Simulation summary

When a substrate-free Hf<sub>0.5</sub>Zr<sub>0.5</sub>O<sub>2</sub> film 6 cation layers thick, cut parallel to the (001) plane of the tetragonal P42/nmc crystal (indexed on a 3.6 × 3.6 × 5.2 Å cell, Hf and Zr in alternate planes, at +1.5% biaxial strain, bare) is calculated with r2SCAN+rVV10 (remark: not checked against measurements; it may have no barrier to the lower form; only metastable), the mean bond length of O bound to 2 cations (at the surface) is 2.02 Å, the mean Bader charge of O bound to 2 cations (at the surface) is -1.27 e, the mean bond length of O bound to 3 cations (at the surface) is 2.09 Å and the mean Bader charge of O bound to 3 cations (at the surface) is -1.32 e.